Computed values

WC run on BaCaAu2P2 (P-3m1) finished: calculated bandgap energy = 0.00 eV
GGA-PBEsol run on monoclinic La4Se3SCl4 (Pm, no. 6), -1.2% isotropic strain within the (001) plane finished: strain energy = 2.696 meV atom⁻¹, avg. in-plane stress (+ = tension) = -1.531 GPa
SevenNet-0 (machine-learned potential) run on hexagonal Mg5ZnO6 (magnesium zinc oxide) (P-6m2, no. 187) finished: ΔE_f = -2.47 eV atom⁻¹
r2SCAN meta-GGA run on monoclinic Ca2Al3SnGe4 (calcium aluminum tin germanide) (Cm, no. 8) finished: average volume per atom = 22.7 Å3/atom
HSE06 hybrid DFT run on monoclinic NaGaAs (sodium gallium arsenide) (C2/m, no. 12), +2.25% shear deformation between [001] and [010] finished: lowest optical phonon frequency at Γ (imaginary shown as negative) = 83.39 1/cm
GGA-PBEsol run on tetragonal intermetallic CsRb3Mg4Bi4 (I4mm, no. 107) finished: electron effective mass m* = 0.06 m0
r2SCAN meta-GGA run on tetragonal intermetallic ZrTa2Nb3 (P4/mmm, no. 123) finished: ρ_0 × λ (∥ c) = 9.410 10⁻¹⁶ Ω m²
HSE06 hybrid DFT run on hexagonal Y3NiGa3Si2 (yttrium nickel gallium silicide) (P-62m, no. 189) finished: lowest optical phonon frequency at Γ (imaginary shown as negative) = 112.5 1/cm
PET-OMAD-S (machine-learned potential) run on tetragonal intermetallic Ta2V5 (I4/mmm, no. 139), with the lattice vectors of Ta2Nb5 finished: lowest optical phonon frequency at Γ (imaginary shown as negative) = 30.33 1/cm
HSE06 hybrid DFT run on rhombohedral LiCa2AgBr6 (lithium calcium silver bromide) (R3, no. 146) finished: lattice parameter along the a axis = 7.184 Å, c lattice constant = 19.70 Å, density = 3.816 g/cc, average nearest-neighbour interatomic distance = 2.791 Å, shortest bond length from Br to its first coordination sphere = 2.712 Å, longest Br bond length in the first coordination shell = 3.051 Å
rSCAN run on monoclinic Sr2PdPtAs2 (strontium palladium platinum arsenide) (Pc, no. 7) (remark: doubtful: it includes the strain energy of another functional's geometry) finished: ΔE_f = -1.11 eV atom⁻¹
SCAN+rVV10 run on CuAu-ordered GaAlAs2 (P-4m2, no. 115), P = 2 GPa finished: average volume per atom = 22.1 Å3/atom